Simulation summary

At the DD-PBE0 on HSE06 geometries level, the As–Be complex (As_C–Be_C) in carbon (No. 227) (charge 0, spin 1/2, about C3v symmetry, nucleus: C with 4 C at 1.53 to 1.54 Å, 6.2 Å from the atom with the most spin, mean of 3 alike) shows an isotropic HFCC for ¹³C of 4.74 MHz, a ¹³C anisotropic hyperfine parameter b (A∥ = a + 2b) of 0.92 MHz and a spin density integrated over the atom's Voronoi cell of 0.006 electrons.